Computed values

Formula  Symmetry  System  Method  Remark  log₁₀[Φ/(atoms m⁻¹ s⁻¹)] at 100 °C  log₁₀[Φ/(atoms m⁻¹ s⁻¹)] at 400 °C  log₁₀[Φ/(atoms m⁻¹ s⁻¹)] at 800 °C
VSi2  P6222  F migration by the interstitial mechanism, in the fastest direction, along [001], under 1 bar each of HF and H2, as if the solution stayed dilute and no compound formed  RPBE + harmonic transition-state theory on rescaled r2SCAN geometries and vibrations  not checked against measurements; reaching this path from the most stable site may cost more  -48.3  -18.9  -5.2